Simulation summary

r²SCAN predicts that the Sb interstitial in NiSi [#62] (remark: not checked against measurements; it pushes an atom of Si off its site) has a solution energy (against bulk Sb) of 4.81 eV.